## V_O with added N near the a-SiO2/a-InGaZnO4 interface (model 2), 0.5 angstroms inside the InGaZnO4 (amorphous) from interface 2
HSE06 results
remark: one site in one model
net spin moment (charge state +1): 0.00 μB
length of the N atom's shortest bond, to O (charge state +1): 1.483 Å
intrinsic atomic orbital (IAO) charge of the N atom (charge state +1): -0.70 e

## vacant O site with H and F introduced, near the interface of amorphous Al2O3 on amorphous InGaZnO4, 6.4 angstroms inside the InGaZnO4 (amorphous) from interface 1
HSE06 results
remark: one site in one model
net spin moment (charge state +2): 0.00 μB

## interstitial hydrogen near the interface between amorphous Al2O3 and the underlying amorphous SiO2, depth of 5.1 Å in amorphous SiO2 from interface 1, 1 O neighbor(s) in charge state +1, 1 Si neighbor(s) in charge state -1
HSE06 results
remark: one site in one model; its depth differs with its charge
net spin moment (charge state -1): 0.00 μB
length of the H atom's shortest bond, to Si (charge state -1): 1.465 Å
intrinsic atomic orbital (IAO) charge of the H atom (charge state -1): -0.18 e

## one O2 molecule on free-standing monolayer 1H-MoS2 with one S vacancy in the upper face, in its physisorption well on the upper side
RPBE-D3(0) on r2SCAN+rVV10 geometries results
remark: the molecule can also react with the sheet
net spin moment: 2 μB